PbZnSe₂ (space group Pmc2₁, #26) by GGA-PBEsol (remark: without LO-TO splitting) -> highest optical phonon frequency at Γ 218 cm⁻¹
C5H5Br5 (space group P21/c), at 4 GPa by rVV10 (remark: without LO-TO splitting) -> highest optical phonon frequency at Γ 3083 cm⁻¹
BaMn₂Al₂ (space group I4/mmm, #139) by GGA-PBEsol (remark: without LO-TO splitting) -> highest optical phonon frequency at Γ 275 cm⁻¹
W₂ZrPd₄Ge₂Si₂ (space group Immm, #71) by PET-OMat-S (machine-learned potential) (remark: without LO-TO splitting) -> highest optical phonon frequency at Γ 379 cm⁻¹
AuRh₇ (space group Fm3̄m, #225) by PET-MAD-S 1.6 (machine-learned potential) (remark: without LO-TO splitting) -> highest optical phonon frequency at Γ 231 cm⁻¹
BaPbScTiO₆ (space group F4̄3m, #216) by GGA-PBEsol (remark: without LO-TO splitting) -> highest optical phonon frequency at Γ 749 cm⁻¹
Mn₃CdO₄ (space group Pmmm, #47) by MACE-MPA-0 (machine-learned potential) (remark: not the ground state; without LO-TO splitting) -> highest optical phonon frequency at Γ 439 cm⁻¹
V₄InC₂As (space group P6̄m2, #187) by PET-OMat-S (machine-learned potential) (remark: without LO-TO splitting) -> highest optical phonon frequency at Γ 647 cm⁻¹